DFT results

We ran r²SCAN on Al2MgCaLi2N4 in P-1 and found that its mean atomic volume is 10.7 Å³/atom.